crystal  case  functional  average distance from each atom to its closest neighbor [Å]  extent of the slab's atomic coordinates along the surface normal [Å]  minimum atomic pair distance r_min [Å]
ThCr2Si2-type BaRu2As2(101) surface  4.0 Å film  DFT (PBE)  2.615  2.935  2.367